Simulation summary

Within DFT-PBEsol, the band of the scissor of SiH2 bonded to Cl and Sn (one mode per cell) at the reacting site after the step SiH2Cl2(g) → SiH2Cl* + Cl* (at the two atoms of one dimer (bare Si and bare Sn)) on Si(001)-2×1 with adsorbed H on all spectator sites (2.4 nm² per periodic cell) (remark: not checked against measurements; the product may have lower forms) is found to have an I$_{IR}$ per cell (E ⊥ surface) of 13 km/mol.

The band of the N-H stretch of hydrogen-bonded NH bonded to two Si (the higher in wavenumber of 2 such; one mode per cell) at the reacting site after the step N-H* + Si(nPr)Cl3 → N-Si(nPr)Cl2* + HCl on β-Si$_3$N$_4$(0001) with surface densities of 6.0 nm⁻² for NH$_2$ and 6.0 nm⁻² for NH (1.5 nm² per periodic cell) was studied in DFT-PBEsol (remark: not checked against measurements; the product may have lower forms), where its I$_{IR}$ per cell (E ⊥ surface) equals 28 km/mol.

The band of the O-H stretch of hydrogen-bonded OH bonded to Si (one mode per cell) at the reacting site after the step O-H* + O-HfCl3* → (O)2HfCl2* + HCl (earlier: HfCl4 binds at O-H and loses Cl as HCl) on amorphous SiO$_2$ surface carrying 4.1 × 10¹⁴ OH/cm² (1.5 nm² per periodic cell) was studied in rev-vdW-DF2 (remark: not checked against measurements; one small patch, and a learned potential made the glass; the product may have lower forms), where its I$_{IR}$ per cell (E ⊥ surface) equals 0.7 km/mol.

The band of the skeletal bend at Mo bonded to Cl and three O (the higher in wavenumber of 2 such; one mode per cell) at the reacting site after the step O-H* + MoO2Cl2 → O-MoO2Cl* + HCl on Ge(100)-(2×1) with coadsorbed OH and H (one pair per dimer, all OH along one edge of the dimer row) (1.3 nm² per periodic cell) was studied in DFT-PBEsol (remark: not checked against measurements; the product may have lower forms; rough, from few k-points), where its in-plane IR intensity per cell (x + y) equals 5.0 km/mol.

Within DFT-PBEsol, the band of the antisymmetric C-H stretch of CH3 bonded to N (one mode per cell) at the reacting site after the step SiMe3(NMe2) → SiMe3* + NMe2* on bare (0001) surface of α-Al$_2$O$_3$ (1.4 nm² per periodic cell) (remark: not checked against measurements; the product may have lower forms) is found to have an I$_{IR}$ per cell (E ⊥ surface) of 3.4 km/mol.

Within DFT-PBEsol, the band of the symmetric C-H stretch of CH3 bonded to N (2 modes per cell) at the reacting site after the step O-H* + SiMe2(NMe2)2 → O-SiMe2(NMe2)* + HNMe2 on HfO$_2$(-111) (monoclinic, hydroxylated, terminal OH 2.3/nm², bridging OH 2.3/nm²) (1.3 nm² per periodic cell) (remark: not checked against measurements; the product may have lower forms) is found to have an I$_{IR}$ per cell (E ⊥ surface) of 41 km/mol.

The band of the Al-N stretch of NH2 bonded to Al (mixed with the motion of the slab's own bonds; one mode per cell) at the reacting site after the step N-H* + Hf(NMe2)4 → N-Hf(NMe2)3* + HNMe2 on AlN(10-10) with 1 ML NH$_2$ atop surface Al and 1 ML H atop surface N (one per site) (0.9 nm² per periodic cell) was studied in r2SCAN+rVV10 (remark: not checked against measurements; noisy force constants; the product may have lower forms), where its I$_{IR}$ per cell (E ⊥ surface) equals 16 km/mol.

Within rev-vdW-DF2, the band of the skeletal bend at S bonded to C and three Mo (mixed with the Mo-S stretch of S bonded to C and three Mo; skeletal bend at Mo bonded to 10 Mo and S; one mode per cell) at the reacting site after the step EtSH → SEt* + H* (EtSH dissociates at a bond to H) on clean Mo(110) (1.1 nm² per periodic cell) (remark: not checked against measurements; the product may have lower forms) is found to have an I$_{IR}$ per cell (E ⊥ surface) of 0.0 km/mol.